DFT results

formula & space group & theory & density of states within about 0.4 eV of the Fermi level [states/eV per atom] \\
\hline
L12 TiPd3 & Pm-3m & vdW-DF2 & 1.181 \\